Computed values

The Sc–Y complex ($\mathrm{Sc_{Hf}}$–$\mathrm{Y_{Hf}}$) in monoclinic HfO$_{2}$ (charge -1, spin 1/2, about C1 symmetry, nucleus: Hf with 7 O at 2.02 to 2.21 Å, 2.17 Å from the atom with the most spin) was studied in PBEsol on HSE06 geometries (remark: this charge is never the stable one; the isotropic part lacks core polarization), where its isotropic hyperfine coupling constant of ¹⁷⁷Hf equals -13.2 MHz and its dipolar ¹⁷⁷Hf hyperfine coupling constant T (A∥ = a$_{iso}$ + 2T) equals -0.34 MHz.
The Ti–H complex ($\mathrm{Ti_{Hf}}$–$\mathrm{H_{i}}$) in HfZrO$_{4}$ (hafnium zirconium oxide) (Pc) (polar orthorhombic phase, Hf and Zr in alternate (001) planes, charge 0, spin 1/2, about C1 symmetry, nucleus: Hf with 7 O at 2.02 to 2.26 Å, 3.99 Å from the atom with the most spin) was studied in DD-PBE0 on HSE06 geometries (remark: hardly checked against measurements for such a metal; the isotropic part lacks core polarization), where its isotropic hyperfine coupling constant of ¹⁷⁷Hf equals 1.34 MHz and its dipolar ¹⁷⁷Hf hyperfine coupling constant T (A∥ = a$_{iso}$ + 2T) equals 0.13 MHz.
The F–N complex ($\mathrm{F_{O}}$–$\mathrm{N_{O}}$) in zircon-type HfSiO$_{4}$ (charge +1, spin 1/2, about Cs symmetry, nucleus: Hf with 6 O at 2.03 to 2.23 Å, 1 N at 2.28 Å and 1 F at 2.31 Å, 2.28 Å from the atom with the most spin) was studied in DD-PBE0 on HSE06 geometries (remark: the isotropic part lacks core polarization), where its isotropic hyperfine coupling constant of ¹⁷⁷Hf equals -16.8 MHz and its dipolar ¹⁷⁷Hf hyperfine coupling constant T (A∥ = a$_{iso}$ + 2T) equals -0.75 MHz.
Ga on Al's site next to Hf on Al's site in alpha-Al2O3 (R-3c) (charge 0, spin 1/2, about C3 symmetry, nucleus: Hf with 6 O at 2.04 to 2.09 Å, part of the defect, 2.67 Å from the atom with the most spin) was studied in PBEsol on HSE06 geometries (remark: hardly checked against measurements for such a metal; this charge is never the stable one; the orbital term is left out, and may be large; the isotropic part lacks core polarization), where its isotropic hyperfine coupling constant of ¹⁷⁷Hf equals 38.0 MHz and its dipolar ¹⁷⁷Hf hyperfine coupling constant T (A∥ = a$_{iso}$ + 2T) equals 6.25 MHz.